Calculated properties

Hf5Ga (space group Cmmm, #65); PET-MAD-S 1.6 (machine-learned potential); G_VRH 46.55 GPa; isotropic Young's modulus in the Voigt–Reuss–Hill (VRH) scheme 119.9 GPa; Poisson's ratio (Voigt–Reuss–Hill average) 0.288; aggregate compressional wave velocity V_P 3.485 km/s; transverse sound velocity v_t of the polycrystalline aggregate 1.902 km/s; θ_D from the mean sound velocity 230.0 K
Rh5Pt7 (space group C2/m); PBEsol; density of states within about 0.4 eV of the Fermi energy 1.565 states/eV per atom
ScGe2 (space group Cmcm), (001) surface, 3.8 Å film; HSE06 (remark: doubtful: it includes the strain energy of another functional's geometry); surface energy per unit area 1.0 J/m²
Zr2TiNi(110) slab (space group P4mm, #99), thickness t = 4.4 Å; MACE-MPA-0 (machine-learned potential); surface energy per unit area 1.4 J/m²
CaAuZn3, (100)-oriented film, approximately 8 Å thick, with Cu on the outermost Au sites; PBEsol; average distance from each atom to its closest neighbor 2.592 Å; thickness between the outermost atoms 5.985 Å; nearest-neighbour distance from a substitution site to the rest of the slab 2.417 Å
Nb2Si(101) slab (space group I4/mcm, #140), thickness t = 9.8 Å; PBEsol; density of states within about 0.2 eV of the Fermi energy 0.866 states/eV per atom
UPO4Cl(001) slab (space group Cmcm, #63), thickness t = 3.5 Å; PBEsol+SOC (remark: doubtful: differences from other cells or methods may come from unequal k-meshes, smearings or other settings); maximum local spin moment 1.612 μB; maximum absolute m_orb over all atomic sites 2.531 μB
RbLiCrO4 (space group P31c, #159), Cl replacing O (Cl_{O}) (5-fold site), 1/24 substitution; RS-DDH; net μ_spin per cell 1 μB; maximum local spin moment 0.994 μB
VPtGa (space group I4mm); PBEsol; cell volume per atom 14 A^3/atom
FeNi14Si (space group P4/mmm, #123), neutral interstitial C (C_{i}), 32 atoms per supercell; r2SCAN; density of states within about 0.4 eV of the Fermi energy 0.909 states/eV per atom; spin polarization near the Fermi level -57.26 %; net μ_spin per cell 20.18 μB; maximum local spin moment 3.128 μB
Nb2Mo(001) slab (space group I4/mmm, #139), thickness t = 14.6 Å; r2SCAN; surface energy per unit area 2.6 J/m²
tolovkite (IrSbS) (space group P213), (001) surface, 15.1 Å film; HSE06; conduction band minimum below the vacuum level 4.3 eV
ErVO4 (space group I41/a), (001) surface, 5.5 Å film; HISS; net magnetization 0.5 μB per atom
CaMo2Ge2C (space group P4/mmm), S substituting for C, 1 in 4; PBEsol; substitution energy -1.0 eV
3C-gallium(III) phosphide, Na replacing Ga (Na_{Ga}), dopant: Na, 6.25%; r2SCAN; a-axis length 5.489 Å; ⟨d_NN⟩ (dopant site, 4-fold coordination) 2.621 Å; change in average atomic volume 2.075 %
Nb2RhAu2 (space group Immm, #71); r2SCAN; a-axis length 2.862 Å; b-axis length 4.042 Å; c-axis length 14.36 Å; calculated density 13.65 g/cm^3; average distance from each atom to its closest neighbor 2.778 Å; minimum atomic pair distance r_min 2.701 Å
In2S3 (indium sulphide), 2D sheet; r2SCAN+D4; conduction band minimum below the vacuum level 4.7 eV
InGaSSe (space group Pmn21, #31); LDA (remark: doubtful: it includes the strain energy of another functional's geometry); enthalpy of formation -0.5 eV/atom
Ge4Sb4S5Te5 (space group P1, #1); rVV10; a-axis length 4.112 Å; b-axis length 7.073 Å; c-axis length 17.74 Å
Mg2C (space group Fm-3m); r2SCAN; a-axis length 5.422 Å; calculated density 2.526 g/cm^3; average distance from each atom to its closest neighbor 2.348 Å; minimum atomic pair distance r_min 2.348 Å; vs measured: density 2.503 g/cm³ (cubic)
Ti2Cr2C3N(11-20) slab (space group R-3m, #166), thickness t = 7.3 Å; r2SCAN; average distance from each atom to its closest neighbor 1.980 Å; geometric slab thickness excluding atomic radii 6.016 Å; minimum atomic pair distance r_min 1.854 Å
HP-bismuth trioxide, Si replacing Bi (Si_{Bi}) (3-fold site), 1/16 substitution; r2SCAN (remark: doubtful: the moment doesn't fit the electron count, so bands are partly filled on this k-mesh); calculated widest band gap in the vicinity of the Fermi level 1.917 eV; calculated ε(lowest unoccupied) − ε(highest occupied) 0.000 eV; vs measured: undoped Bi2O3 (α, P21/c): band gap 2.84 eV (powder)
Zn2SiF8 (space group C2/m, #12); r2SCAN; enthalpy of formation -2.9 eV/atom
MgMoN2 (space group P63/mmc, #194), Se replacing N (Se_{N}), 1/16 substitution; HSE06 (remark: doubtful); calculated widest band gap in the vicinity of the Fermi level 0.697 eV